Simulation summary

Calculations on the (1 0 0) surface of ThNi$_{4}$In (F$\bar{4}$3m) with RPBE yield an energy of oxygen adsorption with the revised Perdew–Burke–Ernzerhof (RPBE) functional of -0.53 eV. Calculations on the (0 0 1) surface of Pd$_{2}$Ag$_{3}$Au$_{4}$ (C2/m) with RPBE yield an energy of oxygen adsorption with the revised Perdew–Burke–Ernzerhof (RPBE) functional of 2.53 eV, an E$_{ads}$ of OOH (RPBE) of 4.48 eV and an energy of adsorption of O minus that of OOH using the Hammer–Hansen–Nørskov revised PBE (RPBE) functional of -1.95 eV. With RPBE, we obtain for the (0 0 1) surface of PdPtCu (C2/m) an energy of oxygen adsorption with the revised Perdew–Burke–Ernzerhof (RPBE) functional of 1.15 eV, an E$_{ads}$ of OH (RPBE) of 0.34 eV and an energy of adsorption of O minus that of OH using the Hammer–Hansen–Nørskov revised PBE (RPBE) functional of 0.81 eV. With RPBE, we obtain for the (310) surface of PdPtIn (C2/m) an energy of oxygen adsorption with the revised Perdew–Burke–Ernzerhof (RPBE) functional of 1.46 eV, an E$_{ads}$ of OH (RPBE) of 0.58 eV and an energy of adsorption of O minus that of OH using the Hammer–Hansen–Nørskov revised PBE (RPBE) functional of 0.88 eV.